Simulation summary

- MoPt6Ag (P4/mmm): DFT-r2SCAN states at Fermi level with spin-orbit coupling 0.75 per eV per atom
- Y₅Ir₂Ag (I4/mcm): DFT-r2SCAN states at Fermi level with spin-orbit coupling 0.71 per eV per atom
- Sc₃AuSi₃ (Pnma): DFT-r2SCAN states at Fermi level with spin-orbit coupling 0.29 per eV per atom
- Ta₂Mn₃Fe (R-3m): DFT-r2SCAN states at Fermi level with spin-orbit coupling 0.90 per eV per atom, cohesive energy with spin-orbit coupling 4.96 eV/atom
- Ti4NbSiSb2 (I4/mcm): DFT-r2SCAN states at Fermi level with spin-orbit coupling 0.76 per eV per atom
- Pd3AgAu4 (C2/m): DFT-r2SCAN states at Fermi level with spin-orbit coupling 0.34 per eV per atom
- Hg₂TaF₆ (Cmmm): r²SCAN+rVV10 states at Fermi level with spin-orbit coupling 0.05 per eV per atom
- V₃W₃B₄ (Amm2): DFT-r2SCAN states at Fermi level with spin-orbit coupling 0.46 per eV per atom, cohesive energy with spin-orbit coupling 6.78 eV/atom
- ErPdSn (Pnma): DFT-r2SCAN states at Fermi level with spin-orbit coupling 0.40 per eV per atom
- TiNbIrPt (Pmmm): DFT-r2SCAN states at Fermi level with spin-orbit coupling 0.92 per eV per atom, cohesive energy with spin-orbit coupling 6.39 eV/atom
- Sr2Pd2Pt (Immm): DFT-r2SCAN states at Fermi level with spin-orbit coupling 0.29 per eV per atom
- CaSb (P6₃/mmc): r²SCAN+rVV10 states at Fermi level with spin-orbit coupling 0.30 per eV per atom
- La2Ir5Ge3 (Ibam): DFT-r2SCAN states at Fermi level with spin-orbit coupling 0.61 per eV per atom
- Ca₄IrZn (C2/c): DFT-r2SCAN states at Fermi level with spin-orbit coupling 0.56 per eV per atom, cohesive energy with spin-orbit coupling 2.97 eV/atom
- SrPdIn2Sn (I4mm): DFT-r2SCAN states at Fermi level with spin-orbit coupling 0.36 per eV per atom
- Hf₄C₂SbP (P-6m2): DFT-r2SCAN states at Fermi level with spin-orbit coupling 0.48 per eV per atom
- La4Ni2Au5 (P2/m): DFT-r2SCAN states at Fermi level with spin-orbit coupling 0.73 per eV per atom
- YAl₂Sn (P4/mmm): DFT-r2SCAN states at Fermi level with spin-orbit coupling 0.48 per eV per atom
- TiPtGa (P63/mmc): DFT-r2SCAN states at Fermi level with spin-orbit coupling 0.44 per eV per atom
- Zr2IrPd (Amm2): DFT-r2SCAN states at Fermi level with spin-orbit coupling 0.79 per eV per atom
- SrAuIn5 (P4/mmm): DFT-r2SCAN states at Fermi level with spin-orbit coupling 0.42 per eV per atom
- Ba₃InGaSn₂ (Imm2): DFT-r2SCAN states at Fermi level with spin-orbit coupling 0.35 per eV per atom
- Ba₂In₃Bi₅ (Ibam): r²SCAN+rVV10 states at Fermi level with spin-orbit coupling 0.34 per eV per atom
- Ni₂IrSn (P4/mmm): DFT-r2SCAN states at Fermi level with spin-orbit coupling 0.60 per eV per atom
- HfZr₂Ni₂AuZn₃ (Amm2): DFT-r2SCAN states at Fermi level with spin-orbit coupling 0.56 per eV per atom
- SrPtP (P213): DFT-r2SCAN states at Fermi level with spin-orbit coupling 0.20 per eV per atom
- K₂TlNi₃F₁₂ (R-3m): r²SCAN+U states at Fermi level with spin-orbit coupling 0.03 per eV per atom
- Pd₄AuIn (C2/m): DFT-r2SCAN states at Fermi level with spin-orbit coupling 0.40 per eV per atom
- HfPtAl5 (P4/mmm): DFT-r2SCAN states at Fermi level with spin-orbit coupling 0.31 per eV per atom, cohesive energy with spin-orbit coupling 4.75 eV/atom
- Ag₃AuF₈ (C222): DFT-r2SCAN states at Fermi level with spin-orbit coupling 0.33 per eV per atom
- Mg₂HfPt₉ (P4/mmm): DFT-r2SCAN states at Fermi level with spin-orbit coupling 0.75 per eV per atom, cohesive energy with spin-orbit coupling 5.43 eV/atom
- SrMgIrZn (R3m): DFT-r2SCAN states at Fermi level with spin-orbit coupling 0.53 per eV per atom